Calculated properties

Q: What does r2SCAN give for orthorhombic LuOAt [Pmmn]?
A: The electronic permittivity is 4.46.

Q: What does r2SCAN, for the best-conducting or the mean polarisation give for trigonal TiTeSe [P-3m1]?
A: The energy of the lowest plasmon for the best-conducting or the mean polarisation is 6.39 eV.

Task: estimate the r2SCAN+rVV10 result for tetragonal ThOsBe [P4/nmm].
Answer: computed band gap 0.00 eV

Q: What does r2SCAN give for La3ONS2 [C2/m]?
A: The formation energy is -2.65 eV/atom.